DFT results

We ran r²SCAN on an H atom (neighbours Ga at 1.61 Å (which has 3 O), In at 2.21 Å (5 O); nearest O at 2.68 and 2.79 Å) at interstitial H (charge -1; as H on metal; nearest metals Ga at 1.6 Å, In at 2.2 Å, Zn at 3.5 Å, Zn at 3.8 Å and In at 4.0 Å) in InGaZnO$_{4}$ in a low-density amorphous state at 4.75 g/cm³ (remark: such values missed their lab check, which had only other elements; a learned potential made the glass; usually not the lowest form at this charge) and found that its ²H quadrupolar coupling constant (C_Q) is 0.059 MHz and its quadrupole asymmetry parameter η is 0.36.

We ran transition-state theory on r2SCAN-D4//PBE0-D3(BJ) on the gas-phase reaction SeH(NHtBu) → SeH(NH2) + Me2C=CH2 (remark: not checked against measurements) and found that its log10 of the first-order rate coefficient at the high-pressure limit, in s⁻¹, at 200 °C is -11.7, its log10 of the first-order rate coefficient at the high-pressure limit, in s⁻¹, at 300 °C is -7.2 and its log10 of the first-order rate coefficient at the high-pressure limit, in s⁻¹, at 400 °C is -4.1.

When the band of the Si-C stretch of CH bonded to C and Si (mixed with the motion of the slab's own bonds; 2 modes per cell) at the reacting site after the step C2H2(g) → C2H2* (at the two atoms of one dimer (bare Si and bare Si)) on otherwise H-covered 3C-SiC(001)-2×1 (1.5 nm² surface cell) is calculated with r2SCAN+rVV10 (remark: the product may have lower forms; less sure, as it couples to atoms that were held), the ω$_{harm}$ (intensity-weighted mean) is 724 cm⁻¹ and the harmonic frequency with H replaced by D is 692 cm⁻¹.

When trigonal BaSi$_{2}$ (relaxed using the r2SCAN functional) is calculated with r2SCAN + SOC + Boltzmann transport with a constant relaxation time (remark: the same calculation in r2SCAN missed its lab check on Hall coefficients for a constant mean free path), the ordinary low-field Hall coefficient R$_{H}$ for B ∥ a at 295 K (negative for electrons) is -5.55 ×10⁻¹⁰ m³/C, the low-field ordinary Hall coefficient R$_{H}$ at 295 K for B ∥ c is -7.40 ×10⁻¹⁰ m³/C and the ordinary ⟨R$_{H}$⟩ (295 K, B → 0, orientation average) is -6.17 ×10⁻¹⁰ m³/C.

When the reaction Al(CH3CH(CH2)CH3)2Cl* → Al(CH3CH(CH2)CH3)Cl* + CH3CH(CH2)CH3* on Al/Sc-terminated Al3Sc(111) is calculated with harmonic transition-state theory on optB88-vdW//rev-vdW-DF2 (remark: the same calculation in rev-vdW-DF2 missed its lab check on barriers), the log10(k$_{f}$/s⁻¹) at 200 °C is 6.0, the log10(k$_{f}$/s⁻¹) at 300 °C is 7.2, the log10(k$_{f}$/s⁻¹) at 400 °C is 8.0, the log10 of the backward rate constant in site⁻¹ s⁻¹ at 300 °C and unit coverages is 7.3 and the log10 of the reactive sticking probability at 300 °C is 0.0.

We ran ωB97M-V//r2SCAN+rVV10 on ZnMe2 adsorbed on amorphous Al2O3 with 7.2 OH per nm² (coverage 0.90 per nm², intact) (remark: not checked against measurements; one small patch, and a learned potential made the glass; the surface is metastable, as it has a lower form) and found that its energy of adsorption, negative when adsorption is favorable is -0.91 eV.

When monoclinic (P21/c) HfO2 with In on 6.25% of the cation sites and compensating vacancies on 1.56% of the O sites (clamped to the polar phase's (111) plane at -2% biaxial strain, in its own lowest orientation, one quasi-random Hf30In2O63 cell) is calculated with PBEsol (remark: not checked against measurements; the monoclinic phase is strongly distorted), the computed band gap E$_{g}$ (counting any defect levels) is 3.51 eV.

When the dissociative attachment of a free electron to OCH$_{2}$CF$_{3}$ (gas phase, products CF$_{3}$CHO⁻ and H) (parent molecule: 2,2,2-trifluoroethoxyl radical) is calculated with ωB97M-V//ωB97X-D3(BJ) (remark: not checked against measurements), the 0 K thermochemical limit for the reaction is 0.56 eV.

When polar orthorhombic (Pca21) Hf0.5Zr0.5O2 with Sc on 6.25% of the cation sites and compensating vacancies on 1.56% of the O sites ((001) film at -2% biaxial strain, one quasi-random Hf15Zr15Sc2O63 cell, uniform polarization reversal with oxygen crossing the cation planes, through Pbcm) is calculated with HSE06 on r2SCAN+rVV10 geometries, the computed band gap E$_{g}$ (at the transition state) is 4.81 eV.

When the splitting of surface-bound Si$_{2}$H$_{6}$ into 2 surface-bound SiH$_{3}$ fragments on molybdenum(110) with a pre-existing fluorine coverage of 7.1 atoms per nm² (supercell area of 1.12 nm²) is calculated with harmonic transition-state theory on RPBE//rev-vdW-DF2 (remark: the layer rearranges into a higher form than its reference, and a lower one may exist; an adsorbed state may be short-lived; further bonds break past the saddle), the log10 of the backward rate constant in site⁻¹ s⁻¹ at 300 °C and unit coverages is 5.3.

When H2 adsorbed on amorphous SiO2 with 4.1 OH per nm², carrying the product of O-H* + MoCp2H2 → O-MoH(C5H5)2* + H2 (surface cell area 1.45 nm²) is calculated with optB88-vdW//r2SCAN+rVV10 (remark: not checked against measurements; one patch of a glass that a learned potential made; the precursor's own reaction is doubtful; the slab has a lower form), the adsorption energy for molecular (undissociated) adsorption, negative if favourable is -0.16 eV.

When dissociative electron attachment to gas-phase AlO(OH) yielding O⁻ and Al(OH) is calculated with PBE0-D3(BJ)//ωB97X-D3(BJ) (remark: not checked against measurements), the 0 K thermochemical limit for the reaction is 2.80 eV.